First-principles data

## Zn2MnWO6 (P21/c)
r²SCAN+U shifted to the HSE06 gap results
calculated absorption onset relative to the band gap: 0.07 eV
direct absorption edge (α = 10 μm⁻¹): 3.24 eV
direct-transition absorption coefficient α(589 nm): 0.00 per μm
ideal solar cell efficiency for a 0.5 μm thick absorber with direct absorption only: 8.6 %

## Cl5FeKTl (C2/c, monoclinic)
r²SCAN+U+rVV10 shifted to the HSE06 gap results
calculated absorption onset relative to the band gap: 0.02 eV
direct absorption edge (α = 10 μm⁻¹): 2.94 eV
direct-transition absorption coefficient α(589 nm): 0.00 per μm
ideal solar cell efficiency for a 0.5 μm thick absorber with direct absorption only: 7.7 %

## C8H16Au2N8Zn (C2/m, monoclinic)
r²SCAN+rVV10 shifted to the HSE06 gap results
calculated absorption onset relative to the band gap: 0.00 eV
direct absorption edge (α = 10 μm⁻¹): 2.77 eV
direct-transition absorption coefficient α(589 nm): 0.00 per μm
ideal solar cell efficiency for a 0.5 μm thick absorber with direct absorption only: 8.7 %

## CdCs2SnTe4 (I-42m, tetragonal)
r²SCAN+rVV10 shifted to the HSE06 gap results
calculated absorption onset relative to the band gap: 0.73 eV
direct absorption edge (α = 10 μm⁻¹): 2.53 eV
direct-transition absorption coefficient α(589 nm): 0.00 per μm
ideal solar cell efficiency for a 0.5 μm thick absorber with direct absorption only: 10.5 %

## FrLiTe2Zn (I-4m2, tetragonal)
r²SCAN+rVV10 shifted to the HSE06 gap results
calculated absorption onset relative to the band gap: 0.09 eV
direct absorption edge (α = 10 μm⁻¹): 3.12 eV
direct-transition absorption coefficient α(589 nm): 0.00 per μm
ideal solar cell efficiency for a 0.5 μm thick absorber with direct absorption only: 14.4 %

## F7Tl4W (C2/m, monoclinic)
r²SCAN+U shifted to the HSE06 gap results
calculated absorption onset relative to the band gap: 0.58 eV
direct absorption edge (α = 10 μm⁻¹): 3.89 eV
direct-transition absorption coefficient α(589 nm): 0.42 per μm
ideal solar cell efficiency for a 0.5 μm thick absorber with direct absorption only: 12.1 %

## Tl3NdSm2S6 (C2/m)
r²SCAN+rVV10 shifted to the HSE06 gap results
remark: 4f levels left out
calculated absorption onset relative to the band gap: 0.82 eV
direct absorption edge (α = 10 μm⁻¹): 3.77 eV
direct-transition absorption coefficient α(589 nm): 0.00 per μm
ideal solar cell efficiency for a 0.5 μm thick absorber with direct absorption only: 3.2 %

## GeHgI6Np (P312, trigonal)
r²SCAN+rVV10 shifted to the HSE06 gap results
calculated absorption onset relative to the band gap: 0.04 eV
direct absorption edge (α = 10 μm⁻¹): 1.02 eV
direct-transition absorption coefficient α(589 nm): 2.7 per μm
ideal solar cell efficiency for a 0.5 μm thick absorber with direct absorption only: 19.5 %

## Cs2PdPt2S4 (Fmmm, orthorhombic)
r²SCAN+rVV10 shifted to the HSE06 gap results
calculated absorption onset relative to the band gap: 0.01 eV
direct absorption edge (α = 10 μm⁻¹): 3.01 eV
direct-transition absorption coefficient α(589 nm): 2.7 per μm
ideal solar cell efficiency for a 0.5 μm thick absorber with direct absorption only: 21.7 %

## NaAsSe3 (P21)
r²SCAN+rVV10 shifted to the HSE06 gap results
calculated absorption onset relative to the band gap: 0.08 eV
direct absorption edge (α = 10 μm⁻¹): 1.89 eV
direct-transition absorption coefficient α(589 nm): 17 per μm
ideal solar cell efficiency for a 0.5 μm thick absorber with direct absorption only: 29.6 %

## Ag2Br2CdS (Cmc21, orthorhombic)
r²SCAN+rVV10 shifted to the HSE06 gap results
calculated absorption onset relative to the band gap: 0.29 eV
direct absorption edge (α = 10 μm⁻¹): 3.88 eV
direct-transition absorption coefficient α(589 nm): 0.00 per μm
ideal solar cell efficiency for a 0.5 μm thick absorber with direct absorption only: 13.0 %

## GeLa2Te (R3m, rhombohedral)
r²SCAN+rVV10 shifted to the HSE06 gap results
calculated absorption onset relative to the band gap: 0.00 eV
direct absorption edge (α = 10 μm⁻¹): 0.90 eV
direct-transition absorption coefficient α(589 nm): 25 per μm
ideal solar cell efficiency for a 0.5 μm thick absorber with direct absorption only: 3.5 %

## stibnite S3Sb2
r²SCAN+rVV10 shifted to the HSE06 gap results
calculated absorption onset relative to the band gap: 0.16 eV
direct absorption edge (α = 10 μm⁻¹): 2.42 eV
direct-transition absorption coefficient α(589 nm): 5.8 per μm
ideal solar cell efficiency for a 0.5 μm thick absorber with direct absorption only: 21.0 %

## CeKTe4 (P4/nbm, tetragonal)
r²SCAN+rVV10 shifted to the HSE06 gap results
calculated absorption onset relative to the band gap: 0.84 eV
direct absorption edge (α = 10 μm⁻¹): 1.85 eV
direct-transition absorption coefficient α(589 nm): 1.7 per μm
ideal solar cell efficiency for a 0.5 μm thick absorber with direct absorption only: 11.3 %

## BaCa2O8Os (P-1, triclinic)
r²SCAN shifted to the HSE06 gap results
calculated absorption onset relative to the band gap: 0.35 eV
direct absorption edge (α = 10 μm⁻¹): 2.12 eV
direct-transition absorption coefficient α(589 nm): 9.6 per μm
ideal solar cell efficiency for a 0.5 μm thick absorber with direct absorption only: 22.7 %

## BrGdTe (Pmmn, orthorhombic)
r²SCAN+rVV10 shifted to the HSE06 gap results
calculated absorption onset relative to the band gap: 0.35 eV
direct absorption edge (α = 10 μm⁻¹): 2.84 eV
direct-transition absorption coefficient α(589 nm): 0.00 per μm
ideal solar cell efficiency for a 0.5 μm thick absorber with direct absorption only: 12.0 %

## Ca4ZrN4 (P-1)
r²SCAN shifted to the HSE06 gap results
calculated absorption onset relative to the band gap: 0.57 eV
direct absorption edge (α = 10 μm⁻¹): 3.31 eV
direct-transition absorption coefficient α(589 nm): 0.00 per μm
ideal solar cell efficiency for a 0.5 μm thick absorber with direct absorption only: 9.0 %

## As2ClSe2 (P-1, triclinic)
r²SCAN+rVV10 shifted to the HSE06 gap results
calculated absorption onset relative to the band gap: 0.12 eV
direct absorption edge (α = 10 μm⁻¹): 2.61 eV
direct-transition absorption coefficient α(589 nm): 0.00 per μm
ideal solar cell efficiency for a 0.5 μm thick absorber with direct absorption only: 15.6 %

## Cd2Li2O3 (C2/m, monoclinic)
r²SCAN shifted to the HSE06 gap results
calculated absorption onset relative to the band gap: 0.98 eV
direct absorption edge (α = 10 μm⁻¹): 3.18 eV
direct-transition absorption coefficient α(589 nm): 0.033 per μm
ideal solar cell efficiency for a 0.5 μm thick absorber with direct absorption only: 6.6 %

## O6PtSr2Ti (I4/m, tetragonal)
r²SCAN shifted to the HSE06 gap results
calculated absorption onset relative to the band gap: 0.33 eV
direct absorption edge (α = 10 μm⁻¹): 3.86 eV
direct-transition absorption coefficient α(589 nm): 0.00 per μm
ideal solar cell efficiency for a 0.5 μm thick absorber with direct absorption only: 5.2 %

## Ba8Br4P3Rh (R-3m, rhombohedral)
r²SCAN+rVV10 shifted to the HSE06 gap results
calculated absorption onset relative to the band gap: 0.15 eV
direct absorption edge (α = 10 μm⁻¹): 2.15 eV
direct-transition absorption coefficient α(589 nm): 5.2 per μm
ideal solar cell efficiency for a 0.5 μm thick absorber with direct absorption only: 19.8 %

## BaSe3Te (P21/m, monoclinic)
r²SCAN+rVV10 shifted to the HSE06 gap results
calculated absorption onset relative to the band gap: 0.51 eV
direct absorption edge (α = 10 μm⁻¹): 2.26 eV
direct-transition absorption coefficient α(589 nm): 3.0 per μm
ideal solar cell efficiency for a 0.5 μm thick absorber with direct absorption only: 19.1 %

## CaPb4S5 (Immm, orthorhombic)
r²SCAN+rVV10 shifted to the HSE06 gap results
calculated absorption onset relative to the band gap: 0.30 eV
direct absorption edge (α = 10 μm⁻¹): 2.27 eV
direct-transition absorption coefficient α(589 nm): 7.0 per μm
ideal solar cell efficiency for a 0.5 μm thick absorber with direct absorption only: 25.2 %

## FI2In (Immm, orthorhombic)
r²SCAN+rVV10 shifted to the HSE06 gap results
calculated absorption onset relative to the band gap: 0.69 eV
direct absorption edge (α = 10 μm⁻¹): 3.41 eV
direct-transition absorption coefficient α(589 nm): 0.00 per μm
ideal solar cell efficiency for a 0.5 μm thick absorber with direct absorption only: 6.4 %

## Pb3EuI8 (R-3m)
r²SCAN+rVV10 shifted to the HSE06 gap results
calculated absorption onset relative to the band gap: 0.57 eV
direct absorption edge (α = 10 μm⁻¹): 5.09 eV
direct-transition absorption coefficient α(589 nm): 0.00 per μm
ideal solar cell efficiency for a 0.5 μm thick absorber with direct absorption only: 6.2 %

## PSi (C2/m, monoclinic)
r²SCAN+rVV10 shifted to the HSE06 gap results
calculated absorption onset relative to the band gap: 0.68 eV
direct absorption edge (α = 10 μm⁻¹): 3.22 eV
direct-transition absorption coefficient α(589 nm): 0.46 per μm
ideal solar cell efficiency for a 0.5 μm thick absorber with direct absorption only: 14.8 %

## AgBiLa2S5 (Pnma, orthorhombic)
r²SCAN shifted to the HSE06 gap results
calculated absorption onset relative to the band gap: 0.35 eV
direct absorption edge (α = 10 μm⁻¹): 2.90 eV
direct-transition absorption coefficient α(589 nm): 0.21 per μm
ideal solar cell efficiency for a 0.5 μm thick absorber with direct absorption only: 15.1 %

## Na2CaRuCl8 (P2/m)
r²SCAN+rVV10 shifted to the HSE06 gap results
calculated absorption onset relative to the band gap: 0.02 eV
direct absorption edge (α = 10 μm⁻¹): 2.09 eV
ideal solar cell efficiency for a 0.5 μm thick absorber with direct absorption only: 16.1 %

## AcBiS4Tl2 (P2/m, monoclinic)
r²SCAN shifted to the HSE06 gap + spin-orbit coupling results
calculated absorption onset relative to the band gap: 0.48 eV
direct absorption edge (α = 10 μm⁻¹): 2.00 eV
direct-transition absorption coefficient α(589 nm): 12 per μm
ideal solar cell efficiency for a 0.5 μm thick absorber with direct absorption only: 16.0 %

## CeK2Sc2Se6 (C2/m, monoclinic)
r²SCAN+rVV10 shifted to the HSE06 gap results
calculated absorption onset relative to the band gap: 0.41 eV
direct absorption edge (α = 10 μm⁻¹): 2.54 eV
direct-transition absorption coefficient α(589 nm): 0.10 per μm
ideal solar cell efficiency for a 0.5 μm thick absorber with direct absorption only: 13.8 %

## Cl6PuRb (P-31c, trigonal)
r²SCAN+rVV10 shifted to the HSE06 gap results
calculated absorption onset relative to the band gap: 0.38 eV
direct absorption edge (α = 10 μm⁻¹): 2.88 eV
direct-transition absorption coefficient α(589 nm): 0.00 per μm
ideal solar cell efficiency for a 0.5 μm thick absorber with direct absorption only: 7.7 %

## AgCuF6Hg (P42nm, tetragonal)
r²SCAN shifted to the HSE06 gap results
calculated absorption onset relative to the band gap: 0.02 eV
direct absorption edge (α = 10 μm⁻¹): 0.83 eV
direct-transition absorption coefficient α(589 nm): 8.0 per μm
ideal solar cell efficiency for a 0.5 μm thick absorber with direct absorption only: 24.7 %